Calculated properties

Q: What does HSE06 give for titanium on the aluminum site complexed with oxygen on the nitrogen site in wurtzite aluminum nitride (P63mc) (charge 0, spin 1, about Cs symmetry, nucleus: O with 3 Al at 1.86 to 1.89 Å and 1 Ti at 2.16 Å, part of the defect, 2.16 Å from the atom with the most spin)?
A: The isotropic ¹⁷O hyperfine coupling a is 0.76 MHz, the axial ¹⁷O hyperfine coupling b (A∥ = a + 2b) is 1.71 MHz, the quadrupole coupling eQVzz/h of ¹⁷O is 1.78 MHz, the field-gradient asymmetry η is 0.15, the net spin on the atom (in its Voronoi cell) is 0.074 electrons and the net p spin on the atom (in its PAW sphere) is 0.012 electrons.

Task: estimate the r2SCAN result for an O atom (bonded to 1 In and 2 Ga; 3.77 Å from the defect) at interstitial H (charge -1; as H on metal; nearest metals In at 1.8 Å, In at 2.0 Å, Ga at 2.7 Å, Ga at 2.9 Å and Ga at 3.0 Å) in amorphous In-Ga-O with In:Ga = 1:2 (remark: such values missed their lab check; a learned potential made the glass; usually not the lowest form at this charge).
Answer: quadrupole coupling C_Q of ¹⁷O 5.35 MHz and field-gradient asymmetry η 0.43

Task: estimate the binary-encounter-Bethe (BEB) theory on G0W0 levels//ωB97X-D3(BJ) result for gaseous BH(tBu)2 (name: bis(tert-butyl)borane) (remark: this method missed its lab check).
Answer: peak total electron-impact ionization cross section 26.3 Å²

Task: estimate the PBEsol result for Na at the fcc Cu Σ5 (310)[001] symmetric tilt GB (one impurity atom per 0.81 nm²) (remark: only its sign in r2SCAN was checked against measurements).
Answer: Rice-Wang change in the work of separation per solute atom (negative if embrittling) (solute at its most stable site on either fracture surface) -1.58 eV

Q: What does ωB97M-V/SMD//B3LYP-D4 give for the first transition state in the aqueous cleavage of the Si-N bond of Si(OSiH3)3-NHSiH3 (a cluster model of silicon oxynitride) by HF2⁻ with NH4⁺ (3 further explicit waters, etchant at 1 mol/L, its parts already together, associative path; at this point: Si-F forms and H transfer)?
A: The Si-N Wiberg bond order (bond to the leaving group) is 0.80, the intrinsic atomic orbital charge on the central Si is 1.84 e, the intrinsic atomic orbital charge on the leaving N is -1.17 e and the Si-F Wiberg bond order (forming bond) is 0.16.

Q: What does r²SCAN+rVV10 give for the reaction Si-O + H2 → Si-H + H-O of one molecule with one Si-O bond in SiOₓ glass (x = 1.75, simulated as Si40O70) (a single typical 1.62 Å bond between the attacked Si (bound to 4 O) and the leaving O (bound to 2 Si, bond angle 125°)) (remark: the glass is a bond-switching model)?
A: The computed gap of the cell at Γ (before the molecule comes) is 5.02 eV, the computed gap of the cell at Γ (with the molecule beside it, before it reacts) is 4.99 eV, the computed gap of the cell at Γ (at the transition state) is 4.93 eV and the computed gap of the cell at Γ (in the product) is 4.98 eV.

Task: estimate the r²SCAN+rVV10 result for an As atom (bonded to 3 H, and to Ga of the surface) of intact adsorbed AsH3 on bare (10-10) face of GaN (θ = 1.01 nm⁻²).
Answer: shortest bond length As-H 1.50 Å, longest bond length As-H 1.51 Å, bond length As-Ga (to the surface) 2.60 Å and height above the adsorbate-free surface's top heavy atom 2.2 Å

Q: What does HSE06 on r²SCAN+rVV10 geometries give for rock salt GaN with P on 4.17% of the anion sites (stress-free, Ga48P2N46 cell) (remark: the same calculation in r2SCAN+rVV10 missed its lab check)?
A: The energy relative to the wurtzite phase is 975.9 meV per formula unit.

Q: What does G0W0@ωB97X-D3(BJ)//ωB97X-D3(BJ) give for gaseous GeCl3(StBu) (name: (tert-butanethiolato)trichlorogermane)?
A: The binding energy of occupied level 7 (counted from the highest, with levels of like energy grouped) is 14.2 eV, the binding energy of occupied level 8 (counted from the highest, with levels of like energy grouped) is 14.5 eV, the binding energy of occupied level 9 (counted from the highest, with levels of like energy grouped) is 15.8 eV, the binding energy of occupied level 10 (counted from the highest, with levels of like energy grouped) is 16.1 eV, the binding energy of occupied level 11 (counted from the highest, with levels of like energy grouped) is 17.5 eV and the binding energy of occupied level 12 (counted from the highest, with levels of like energy grouped) is 18.8 eV.

Task: estimate the r2SCAN result for diffusion of interstitial tin in AlCTa2 (P63/mmc).
Answer: magnetic moment of Sn (at the transition state) 0 μB, relaxation volume (at the transition state) 19.3 Å³, shortest Sn-Al distance (at the transition state) 2.61 Å and shortest Sn-Ta distance (at the transition state) 2.70 Å

Q: What does RPBE on r²SCAN geometries give for tantalum on the nickel site in nickel disilicide (Fm-3m) (remark: not checked against measurements)?
A: The solution energy (against bulk Ta and bulk Ni) is 2.67 eV.

Q: What does rev-vdW-DF2 with HSE06 band edges give for tantalum on the magnesium site in magnesium aluminate spinel (Δμ_i = 0 for all elements, relative to the elemental phases) (remark: an unsure finite-size correction; not checked against measurements)?
A: The formation energy with Fermi level in mid gap is 3.54 eV and the most stable charge with Fermi level in mid gap is 3 e.

Task: estimate the r2SCAN result for an O vacancy plus H close to the interface between orthorhombic-phase Hf0.5Zr0.5O2(100) and amorphous SiO2 (5.9 Å deep in the o-phase Hf0.5Zr0.5O2, relative to interface 1) (remark: one site in one model; the passivant doesn't stay bonded at the defect; a nearby site is lower; a lower state of another sort isn't counted; its depth differs with its charge; the same calculation in HSE06 missed its lab check).
Answer: transition level above valence band of orthorhombic Hf0.5Zr0.5O2 (+3/+1) 1.60 eV

Q: What does r²SCAN ΔSCF on r²SCAN+rVV10 geometries give for a C atom (bonded to 3 H and Si; C-Si 1.86 Å) of intact adsorbed SiMe3(NHSiMe3) on clean β-Si3N4(0001) surface (θ = 0.67 nm⁻²) (remark: its lab check passed, but had no case like this; the surface is metastable, as it has a lower form; at best metastable, as a reacted form is lower)?
A: The core-level C 1s binding energy (from the vacuum level of the adsorbate-free surface, calibrated to one measured line) is 289.55 eV.

Task: estimate the RPBE on r²SCAN geometries result for Nb substituting for W in amorphous W4N (average over sites) (remark: not checked against measurements; a learned potential made the glass; sites were chosen for an easy hop of the host's atom).
Answer: barrier to hop into a neighbouring W vacancy 0.52 eV

Task: estimate the HSE06 on r²SCAN geometries result for an O atom (bonded to 1 In and 3 Zn; 3.05 Å from the defect) at interstitial H (charge +1; as a hydroxyl; nearest metals Zn at 2.4 Å, In at 2.6 Å, In at 2.7 Å, In at 2.8 Å and Zn at 2.8 Å) in amorphous In-Zn-O with In:Zn = 5:1 (remark: such values missed their lab check; a learned potential made the glass).
Answer: quadrupole coupling C_Q of ¹⁷O -0.80 MHz

Q: What does PBEsol on HSE06 geometries give for ruthenium on the titanium site in rutile titanium dioxide (P42/mnm) (charge +2, spin 1, about C2 symmetry, nucleus: Ru with 6 O at 1.80 to 2.07 Å, part of the defect and with the most spin) (remark: transition-metal guests' couplings missed their lab check; the orbital term is left out, and may be large)?
A: The isotropic ¹⁰¹Ru hyperfine coupling a is 43.8 MHz and the axial ¹⁰¹Ru hyperfine coupling b (A∥ = a + 2b) is -13.9 MHz.

Q: What does r2SCAN give for an O atom (bonded to 1 In and 3 Zn; 3.42 Å from the defect) at an O vacancy holding one H (charge -1; as H on metal; the missing O was bonded to 1 In and 3 Zn; nearest metals In at 1.5 Å, Zn at 1.8 Å, Zn at 1.9 Å, Zn at 2.2 Å and In at 3.3 Å) in amorphous In-Zn oxide (In:Zn = 1:3) (remark: not checked against measurements; a learned potential made the glass; it may ionize in a larger cell; metals trap two of the electrons, and in HSE06 such forms are almost never as stable as charge +1; without the cell's charged background, about 0.2 eV higher per unit of positive charge; with the core hole its sign may differ)?
A: The initial-state O 1s binding-energy shift (relative to its element's mean in the defect-free film) is -0.11 eV and the initial-state O 1s binding-energy shift (relative to the same atom without the defect) is 0.04 eV.

Q: What does DLPNO-CCSD(T)/CBS//B3LYP-D4 plus ωB97M-V/SMD solvation give for cleavage of the Si-C bond in SiF3-CH2Cl by aqueous HF, a cluster model for as-deposited and plasma-treated low-k dielectrics (3 additional explicit H₂O, etchant at 1 mol L⁻¹, associative reaction path) (remark: this method missed its lab check; the change with temperature is unreliable)?
A: The log10 of the Eyring rate per bond in s⁻¹ (80 °C, 1 mol/L of etchant) is -9.5.

Q: What does r²SCAN+rVV10 give for monoclinic (P21/c) Hf0.5Zr0.5O2 with C on 3.12% of the anion sites and compensating vacancies on 3.12% of the O sites (stress-free, one quasi-random Hf16Zr16C2O60 cell)?
A: The effective coordination number of Hf is 6.6, the mean bond length of Hf is 2.127 Å, the effective coordination number of Zr is 6.5, the mean bond length of Zr is 2.145 Å, the effective coordination number of O is 3.4 and the mean bond length of O is 2.135 Å.

Task: estimate the rev-vdW-DF2 result for the dissociation of adsorbed CH3OH into adsorbed CH2OH and H on Rh(111) at an EtCp precoverage of 1.9 nm⁻² (slab area 1.57 × 10⁻¹⁴ cm² per cell) (remark: this method missed its lab check on clean surfaces' barriers).
Answer: activation barrier from the adsorbed reactant 0.91 eV, reverse activation barrier from the separately adsorbed products 0.95 eV and energy of the transition state relative to the gas-phase reactant 0.31 eV

Task: estimate the HSE06 result for a Ga atom (bonded to 4 O at 1.82 to 1.92 Å; 3.4 Å from the defect's centre; 4.1 Å into the amorphous InGaZnO4 from the interface) at an O vacancy (charge +2; 2.4 Å into the amorphous InGaZnO4 from the interface) in a stack of amorphous HfO2 on an amorphous InGaZnO4 substrate (remark: one small model of the interface; includes a wider rearrangement of the stack; atoms move off their sites).
Answer: intrinsic-atomic-orbital (IAO) charge of Ga (ground state) 1.10 e

Task: estimate the harmonic transition-state theory on rev-vdW-DF2 result for MoO2Cl2* → MoOCl2* + O* on Mo3Si(110), Si-terminated, 7.4 CH3 nm⁻² precoverage (slab area 1.35 × 10⁻¹⁴ cm² per cell) (remark: this method missed its lab check on clean surfaces' barriers; the surface itself rearranges; the layer rearranges into a higher form than its reference, and a lower one may exist; the layer has a lower arrangement that the search missed; the barrier may be far too high, as the path may not begin at the reactant's lowest pose; the barrier may be far too high, as the top wasn't joined to the reactant; no saddle, as the path falls straight to the products; may be too fast, as any rise to the separated fragments isn't counted).
Answer: log10 of the forward rate constant in s⁻¹ (200 °C) 4.6, log10 of the forward rate constant in s⁻¹ (300 °C) 6.0 and log10 of the forward rate constant in s⁻¹ (400 °C) 6.9

Q: What does transition-state theory on HSE06-D3(BJ)//r²SCAN+rVV10 with a ωB97M-V cluster correction give for the etch step H2O2(g) → H2O (near the surface, with no covalent bond to it) + O (on the site's own Si and its neighbour Si), with the surface's Si-Si parted (the first reaction of H2O2 near the Si-Si back bond of (*Si)(*SiH)SiF2; once the site has reacted with 1 HF) on slab of Si(110) whose top-layer atoms are each capped with one H (simulation box with 1.25 nm² in-plane area) (remark: r2SCAN+rVV10 missed its lab check on barriers; another bond may react more easily)?
A: The log10 of the rate of crossing the barrier in s⁻¹ (from the gas at 1 Torr, per free site, 25 °C) is -7.6, the log10 of the rate of crossing the barrier in s⁻¹ (from the gas at 1 Torr, per free site, 250 °C) is -3.6, the log10 of the rate of crossing the barrier in s⁻¹ (from the gas at 1 Torr, per free site, 600 °C) is -1.3, the log10 of the rate constant of crossing the barrier in s⁻¹ (from the adsorbed state, 25 °C) is -1.9, the log10 of the rate constant of crossing the barrier in s⁻¹ (from the adsorbed state, 250 °C) is 3.8 and the log10 of the rate constant of crossing the barrier in s⁻¹ (from the adsorbed state, 600 °C) is 6.9.

Q: What does PBEsol ΔSCF on r²SCAN+rVV10 geometries give for a Si atom (in Cl3Si; bonded to 3 Cl, and to P of the surface) of the adsorbed product of the step Si2Cl6 → SiCl3* + SiCl3* (SiCl3 = trichlorosilyl) on bare (110) face of InP (θ = 0.68 nm⁻²) (remark: not checked against measurements; the product may have lower forms)?
A: The core-level Si 2p3/2 binding-energy shift (relative to Si bonded to 3 Cl and Si in gaseous Si2Cl6) is -1.37 eV.

Q: What does binary-encounter-Bethe (BEB) theory on G0W0 levels//ωB97X-D3(BJ) give for gaseous Y(NH2)(NMe2)2 (name: amidobis(dimethylamido)yttrium) (remark: not checked against measurements)?
A: The total electron-impact ionization cross section at 8 eV is 0.0676 Å², the total electron-impact ionization cross section at 10 eV is 1.11 Å², the total electron-impact ionization cross section at 12 eV is 2.60 Å², the total electron-impact ionization cross section at 15 eV is 5.38 Å², the total electron-impact ionization cross section at 20 eV is 11.1 Å² and the total electron-impact ionization cross section at 30 eV is 18.8 Å².

Task: estimate the r2SCAN result for a germanium vacancy close to the Ge(001)/SiO2 interface (0.8 Å into the Ge from interface 1, at a site bonded to 2 Ge + 2 O, Fermi level at the VBM of Ge, against Ge) (remark: one site in one model; includes a wider rearrangement of the stack; the carrier is trapped on other atoms nearby; not converged with the cell's size; not checked against measurements).
Answer: formation energy (charge -1) 2.32 eV

Task: estimate the RPBE on PBEsol geometries result for Sn on Pt's site at the 1/2⟨110⟩ 60° dislocation in Pt (Fm-3m) (Burgers vector 1/2⟨110⟩, line along ⟨110⟩, glide plane (111), one defect per 8.3 Å of line) (remark: the same calculation in r2SCAN missed its lab check in other metals).
Answer: binding energy to the dislocation (positive if they attract) 0.47 eV

Task: estimate the PBEsol result for off-center O on Si's site in PtSi (Pnma) (remark: the crystal distorts easily, so it may depend on the cell; may depend on the cell's size; only metastable, as the same atoms are lower as a pair).
Answer: relaxation volume (192-site supercell) -0.1 Å³, distance from the defect atom to the nearest Si atom 1.72 Å, displacement of the O defect atom from the center of its site 1.10 Å and Bader charge of the O defect atom -1.55 e

Task: estimate the CCSD(T)//ωB97X-D3(BJ) result for the gas-phase reaction SiH3CH3 + H2 → SiH4 + CH4.
Answer: reaction enthalpy at 298 K -17.8 kJ/mol

Q: What does r²SCAN+rVV10 give for the reaction O-H* + O-La(iPrCp)2* → (O)2La(iPrCp)* + iPrCpH (later ligand exchange; following O-H* + La(iPrCp)3 → O-La(iPrCp)2* + iPrCpH; the grafted La is bonded to one O and two OH of the surface) on hydroxylated hexagonal La2O3(0001) surface with 10.0 OH/nm² (slab model with a 1.20 nm² lateral cell)?
A: The Bader charge of the reacting O atom at the transition state is -1.32 e, the Bader charge of the reacting H atom at the transition state is 0.31 e and the Bader charge of the reacting La atom at the transition state is 2.01 e.

Task: estimate the r²SCAN+rVV10 result for rock-salt GaN co-doped with 4.17 at.% Zn and 4.17 at.% Sn (cation basis) (cell and ions relaxed to zero stress, single Ga44Zn2Sn2N48 SQS cell).
Answer: effective coordination number of N 5.9 and mean bond length of N 2.114 Å